## Si(100)-2×1 saturated with one OH and one H per dimer (OH groups aligned on one side of the row), band of the antisymmetric Mo-O stretch of O bonded to Mo (one mode per cell) at the reacting site after the step O-H* + MoO2Cl2 → O-MoO2Cl* + HCl, 1.2 nm² supercell
GGA-PBEsol results
remark: not checked against measurements; the product may have lower forms; rough, from few k-points
absolute IR intensity A per cell (E ∥ surface, both directions summed): 110 km/mol

## β-Si3N4(0001) with 6.0 NH2 and 6.0 NH per nm², band of the symmetric N-H stretch of weakly hydrogen-bonded NH2 bonded to Si (one mode per cell) at the reacting site after the step N-H* + SiMe3Cl → N-SiMe2Cl* + CH4, 1.5 nm² cell
GGA-PBEsol results
remark: not checked against measurements; the product may have lower forms; rough, from few k-points
absolute IR intensity A per cell (E ∥ surface, both directions summed): 110 km/mol

## a-SiO2 surface at a coverage of 4.1 OH/nm², band of the bend of CH bonded to two C (the 5th highest in wavenumber of 6 such; one mode per cell) at the reacting site after the step O-H* + SiPh(OMe)3 → O-SiPh(OMe)2* + MeOH, 1.5 nm² supercell
rev-vdW-DF2 results
remark: not checked against measurements; one small patch, and a learned potential made the glass; the product may have lower forms
per-cell infrared absorption intensity for light polarized normal to the surface: 0.0 km/mol